formula	space group	case	method	remark	result
amorphous In-Zn-O with In:Zn = 1:3	-	O atom (bonded to 1 In and 3 Zn; 3.07 Å from the defect) at interstitial H (charge -1; as H on metal; nearest metals Zn at 1.6 Å, Zn at 1.8 Å, Zn at 1.8 Å, Zn at 2.5 Å and Zn at 3.3 Å)	r²SCAN	such values missed their lab check; a learned potential made the glass; usually not the lowest form at this charge	¹⁷O quadrupole coupling constant (C_Q) 2.59 MHz; quadrupole asymmetry parameter η 0.28
gaseous Ga2(C2H6NO)2(Me)4 (C2H6NO has SMILES CN(C)[O-])	-	from the crystal with space group P21/c, 2 formula units per primitive cell	rev-vdW-DF2	-	total dipole moment 0.00 D; lowest harmonic vibrational frequency 21 cm^-1; average Ga–O bond length 1.916 Å; average Ga–C bond length 1.977 Å; average Ga–N bond length 2.111 Å
amorphous InGaZnO4 of low density (5.24 g/cm³)	-	O atom (bonded to 1 In and 2 Zn at 1.89 to 2.03 Å), defect-free, quenched sample 7	HSE06 on r2SCAN geometries	such values missed their lab check; a learned potential made the glass; the sign means little, as η is near 1	¹⁷O quadrupole coupling constant (C_Q) 3.67 MHz
elemental silicon	-	interstitial Ni atom (Ni_i), optimal growth conditions for doping, Ni at -1.05 eV on a chemical-potential scale where the pure element is 0	r2SCAN with HSE06 band edges	a lower state may be missing; the defect may not keep this charge in a larger cell	E_f(q = +3, EF = E_VBM) 2.80 eV; E_f(q = +2, EF = E_VBM) 2.08 eV; E_f(q = +1, EF = E_VBM) 1.87 eV; E_f(q = -1, EF = E_VBM) 3.34 eV
α-cristobalite SiO2(101) with 4.9 single silanols per nm²	-	etch step (*O)3SiH + HCl(g) → (*O)2SiHCl + *OH (HCl breaking the Si-O back bond), 1.63 nm² cell	HSE06-D3(BJ)//r2SCAN+rVV10 with a ωB97M-V cluster correction	not checked against measurements	adsorption energy E_ads before reaction (negative = exothermic) -0.48 eV; reaction energy from separated reactants to product 0.65 eV
Ir(111) (clean surface)	-	N atom (in C4H13NSi2; bonded to H and 2 Si, and to Ir of the surface) of reacted SiMe3(NHSiMe3) (split into C4H13NSi2 (on Ir) and 2 × CH3 (on Ir)), 0.98 nm⁻² coverage	PBEsol ΔSCF on r2SCAN+rVV10 geometries	its lab check passed, but had no case like this; other products may be lower	N 1s core-level binding energy relative to EF (calibrated against one experimental peak) 398.15 eV
BSG dielectric containing four boron atoms per 15 silicon atoms (represented by Si30B8O72)	-	reaction B-O + NH3 → B-NH2 + H-O of one molecule with one B-O bond, for cleavage of an individual 1.37 Å B–O bond chosen for a low-lying transition state, target B bearing 3 O, departing O shared by 1 B and 1 Si, bridging angle 124°	r2SCAN+rVV10	this method missed its lab check on reaction energies; the glass is a bond-switching model	energy of reaction from the separated gas molecule and glass, negative when energetically favored -0.46 eV
the gas-phase dissociative electron attachment e⁻ + HfCl4(NH3) → HfCl3(NH3) + Cl⁻	-	-	PBE0-D3(BJ)//ωB97X-D3(BJ)	not checked against measurements	thermodynamic threshold energy at 0 K 1.60 eV
amorphous ZrB2 with one added Rh atom	-	starting positions at the largest voids, after relaxation, mean over sites	PBEsol on r2SCAN geometries	the same calculation in r2SCAN missed its lab check; a learned potential made the glass; other atoms move most in some hops; single hops understate the barrier to diffusion	lowest barrier for a single hop 2.23 eV; solution energy at the saddle point of the lowest-barrier hop, relative to bulk Rh 1.40 eV
the gas-phase dissociative electron attachment e⁻ + HNO3 → HONO⁻ + O	-	parent molecule: nitric acid	B2GP-PLYP-D3(BJ)//ωB97X-D3(BJ)	not checked against measurements	thermodynamic threshold energy at 0 K 2.70 eV
Si2N2O	Cmc21	Al on Si's site, in its lowest form at each charge	DD-r2SCAN	not checked against measurements	(0/-) acceptor level above the valence band 1.68 eV; pressure dependence of the (0/-1) level above EV, d(ET − EV)/dP 13 meV/GPa; d(EC − ET)/dp, 0/-1 level 50 meV/GPa
carbon	Fd-3m, #227	pure shear stress on the (001) plane in the [100] direction	r²SCAN	-	shear stress (true) at 21% applied shear strain 107.9 GPa; shear stress (true) at 24.5% applied shear strain 119.5 GPa; shear stress (true) at 28% applied shear strain 128.2 GPa
SiCl4 adsorbed on the (010) surface of NiSi with mixed Ni/Si termination (lattice parameters b < a < c)	-	-	r2SCAN+rVV10//rev-vdW-DF2	the same calculation in rev-vdW-DF2 missed its lab check	binding energy to the surface (negative if bound) -0.46 eV; formation energy referenced to gas-phase HCl, SiH4 and H2 -3.78 eV
amorphous Ga-Zn oxide (Ga:Zn = 1:2)	-	O atom (bonded to 1 Ga and 3 Zn at 1.85 to 2.02 Å), defect-free, quenched sample 1	r²SCAN	such values missed their lab check; a learned potential made the glass	¹⁷O quadrupole coupling constant (C_Q) 1.96 MHz; quadrupole asymmetry parameter η 0.70
MeSO3H adsorbed on Co(0001), with a full layer of H in fcc hollows	-	adsorbed as the whole molecule, 1.19 per square nanometre	r2SCAN+rVV10	-	surface deformation energy 0.01 eV; adsorbate strain energy (distortion/interaction analysis) 0.02 eV; interaction energy (E_int) of the distorted fragments, adsorbate and surface -0.45 eV; Ec^nl contribution to E_ads -0.27 eV
Fe substituting for Mo in free-standing monolayer 2H-MoSe2	-	-	dielectric-dependent range-separated hybrid r2SCAN	such values missed their lab check	(0/-) acceptor level above the valence band 1.47 eV; (0/-) acceptor level below the conduction band 0.96 eV; (0/-1) charge transition level relative to the vacuum level -4.51 eV